Simulation summary

threefold-coordinated Ge atom bonded to two Ge and one O, close to the Al2O3/Ge(001) interface, 0.9 Å into the Ge from interface 1, the upper (001) face of Ge against Al2O3, total charge +1, reaction: Ge-H → bare Ge + H in a nearby bond by HISS (remark: one path at one site in one model; the bonds that change differ from those named; an end point may not be fully relaxed; not checked against measurements) → energy of the final state relative to the neutral passivated site alone and a hole at the valence edge of Ge 0.53 eV
a Ge dangling bond (backed by three Ge) near the interface of HfO2 on Ge(001), 0.6 Å into the Ge from interface 1, the upper (001) face of Ge against HfO2, total charge +1, reaction: Ge-H → bare Ge + H in a nearby bond by DFT-HSE06 (remark: one path at one site in one model; an end point may not be fully relaxed; may include a change elsewhere in the stack; not checked against measurements) → energy of the final state relative to the neutral passivated site alone and a hole at the valence edge of Ge 1.41 eV